First-principles data

With AMSET without the carriers' screening of phonons (r2SCAN's bands fitted to HSE06's, with spin-orbit coupling), we obtain for Ga2InAsTe3 (space group Cm, monoclinic) (temperature: 300, bands: hse06, carriers: holes, doping: 19) a μ_p at room temperature from AMSET of 70 cm²/(V s), an AMSET-calculated p-type mobility at room temperature along the axis with the second-highest mobility of 68 cm²/(V s), a Fröhlich scattering fraction for holes in the impurity-free crystal at room temperature of 93 %, a polar optical phonon scattering rate of holes in the pure crystal at room temperature of 35.9 per ps, a hole mobility at p = 10¹⁹ cm⁻³ and 300 K (AMSET) of 46 cm²/(V s) and a p-type conductivity at p = 10¹⁹ cm⁻³ and 300 K (AMSET) of 74 S/cm.

With AMSET in r2SCAN with spin-orbit coupling, we obtain for tetragonal PTO (temperature: 300, carriers: holes, doping: 19) a μ_p at room temperature from AMSET of 45 cm²/(V s), a S (AMSET, p = 10¹⁹ cm⁻³, T = 300 K) of 243 μV K⁻¹ and a maximum p-type power factor at room temperature from AMSET of 12.5 μW/(cm K²).

Calculations on AlBaGeH (space group P3m1, trigonal) (temperature: 300, bands: hse06, carriers: holes, doping: 19) with AMSET without the carriers' screening of phonons (r2SCAN's bands fitted to HSE06's, with spin-orbit coupling) yield a μ_p at room temperature from AMSET of 81 cm²/(V s), an AMSET-calculated p-type mobility at room temperature along the axis with the second-highest mobility of 103 cm²/(V s), a Fröhlich scattering fraction for holes in the impurity-free crystal at room temperature of 89 %, a polar optical phonon scattering rate of holes in the pure crystal at room temperature of 30.9 per ps, a hole mobility at p = 10¹⁹ cm⁻³ and 300 K (AMSET) of 58 cm²/(V s) and a p-type conductivity at p = 10¹⁹ cm⁻³ and 300 K (AMSET) of 92 S/cm.

Calculations on Al2ZnAs4 (space group P21, monoclinic) (temperature: 300, bands: hse06, carriers: holes, doping: 19) with AMSET (r2SCAN's bands fitted to HSE06's, with spin-orbit coupling) yield a μ_p at room temperature from AMSET of 95 cm²/(V s), an AMSET-calculated p-type mobility at room temperature along the axis with the second-highest mobility of 84 cm²/(V s), a Fröhlich scattering fraction for holes in the impurity-free crystal at room temperature of 88 %, a polar optical phonon scattering rate of holes in the pure crystal at room temperature of 19.5 per ps, a hole mobility at p = 10¹⁹ cm⁻³ and 300 K (AMSET) of 45 cm²/(V s) and a p-type conductivity at p = 10¹⁹ cm⁻³ and 300 K (AMSET) of 72 S/cm.

Calculations on RhLiSeS (space group P3m1, trigonal) (temperature: 300, bands: hse06, carriers: holes, doping: 19) with AMSET without the carriers' screening of phonons (r2SCAN's bands fitted to HSE06's, with spin-orbit coupling) yield a μ_p at room temperature from AMSET of 39 cm²/(V s), an AMSET-calculated p-type mobility at room temperature along the axis with the second-highest mobility of 47 cm²/(V s), a Fröhlich scattering fraction for holes in the impurity-free crystal at room temperature of 78 %, a polar optical phonon scattering rate of holes in the pure crystal at room temperature of 30.4 per ps, a hole mobility at p = 10¹⁹ cm⁻³ and 300 K (AMSET) of 24 cm²/(V s) and a p-type conductivity at p = 10¹⁹ cm⁻³ and 300 K (AMSET) of 38 S/cm.

With AMSET (r2SCAN's bands fitted to HSE06's, with spin-orbit coupling), we obtain for KNbS2 (space group P63/mmc) (temperature: 300, bands: hse06, carriers: holes, doping: 19) a μ_p at room temperature from AMSET of 177 cm²/(V s), an AMSET-calculated p-type mobility at room temperature along the axis with the second-highest mobility of 155 cm²/(V s), a Fröhlich scattering fraction for holes in the impurity-free crystal at room temperature of 97 %, a polar optical phonon scattering rate of holes in the pure crystal at room temperature of 17.9 per ps, a hole mobility at p = 10¹⁹ cm⁻³ and 300 K (AMSET) of 128 cm²/(V s) and a p-type conductivity at p = 10¹⁹ cm⁻³ and 300 K (AMSET) of 205 S/cm.

With AMSET (r2SCAN's bands fitted to HSE06's, with spin-orbit coupling), we obtain for BeICl (space group Cmmm, orthorhombic) (temperature: 300, bands: hse06, carriers: holes, doping: 19) a μ_p at room temperature from AMSET of 23 cm²/(V s), an AMSET-calculated p-type mobility at room temperature along the axis with the second-highest mobility of 19 cm²/(V s), a Fröhlich scattering fraction for holes in the impurity-free crystal at room temperature of 60 %, a polar optical phonon scattering rate of holes in the pure crystal at room temperature of 32.7 per ps, a hole mobility at p = 10¹⁹ cm⁻³ and 300 K (AMSET) of 8 cm²/(V s) and a p-type conductivity at p = 10¹⁹ cm⁻³ and 300 K (AMSET) of 12 S/cm.

With AMSET in r2SCAN with spin-orbit coupling, we obtain for ZnCuPS4 (space group I-4, tetragonal) (temperature: 300, carriers: holes, doping: 19) a μ_p at room temperature from AMSET of 18 cm²/(V s), a S (AMSET, p = 10¹⁹ cm⁻³, T = 300 K) of 362 μV K⁻¹ and a maximum p-type power factor at room temperature from AMSET of 9.4 μW/(cm K²).

Calculations on Mg2Cu2Se3 (space group R-3m, rhombohedral) (temperature: 300, bands: hse06, carriers: holes, doping: 19) with AMSET (r2SCAN's bands fitted to HSE06's, with spin-orbit coupling) yield a μ_p at room temperature from AMSET of 15 cm²/(V s), an AMSET-calculated p-type mobility at room temperature along the axis with the second-highest mobility of 20 cm²/(V s), a Fröhlich scattering fraction for holes in the impurity-free crystal at room temperature of 98 %, a polar optical phonon scattering rate of holes in the pure crystal at room temperature of 102.2 per ps, a hole mobility at p = 10¹⁹ cm⁻³ and 300 K (AMSET) of 22 cm²/(V s) and a p-type conductivity at p = 10¹⁹ cm⁻³ and 300 K (AMSET) of 35 S/cm.

With AMSET (r2SCAN's bands fitted to HSE06's, with spin-orbit coupling), we obtain for TiInSbO6 (space group P42nm, tetragonal) (temperature: 300, bands: hse06, carriers: holes, doping: 19) a μ_p at room temperature from AMSET of 21 cm²/(V s), an AMSET-calculated p-type mobility at room temperature along the axis with the second-highest mobility of 23 cm²/(V s), a Fröhlich scattering fraction for holes in the impurity-free crystal at room temperature of 99 %, a polar optical phonon scattering rate of holes in the pure crystal at room temperature of 47.7 per ps, a hole mobility at p = 10¹⁹ cm⁻³ and 300 K (AMSET) of 21 cm²/(V s) and a p-type conductivity at p = 10¹⁹ cm⁻³ and 300 K (AMSET) of 34 S/cm.

Calculations on BeKB2N3 (space group Cmcm, orthorhombic) (temperature: 300, bands: hse06, carriers: holes, doping: 19) with AMSET (r2SCAN's bands fitted to HSE06's, with spin-orbit coupling) yield a μ_p at room temperature from AMSET of 6 cm²/(V s), an AMSET-calculated p-type mobility at room temperature along the axis with the second-highest mobility of 8 cm²/(V s), a Fröhlich scattering fraction for holes in the impurity-free crystal at room temperature of 100 %, a hole mobility at p = 10¹⁹ cm⁻³ and 300 K (AMSET) of 13 cm²/(V s), a p-type conductivity at p = 10¹⁹ cm⁻³ and 300 K (AMSET) of 20 S/cm and a S (AMSET, p = 10¹⁹ cm⁻³, T = 300 K) of 364 μV K⁻¹.

With AMSET (r2SCAN's bands fitted to HSE06's, with spin-orbit coupling), we obtain for HgCaO2 (space group R-3m, rhombohedral) (temperature: 300, bands: hse06, carriers: holes, doping: 19) a μ_p at room temperature from AMSET of 17 cm²/(V s), an AMSET-calculated p-type mobility at room temperature along the axis with the second-highest mobility of 11 cm²/(V s), a Fröhlich scattering fraction for holes in the impurity-free crystal at room temperature of 95 %, a polar optical phonon scattering rate of holes in the pure crystal at room temperature of 68.0 per ps, a hole mobility at p = 10¹⁹ cm⁻³ and 300 K (AMSET) of 13 cm²/(V s) and a p-type conductivity at p = 10¹⁹ cm⁻³ and 300 K (AMSET) of 21 S/cm.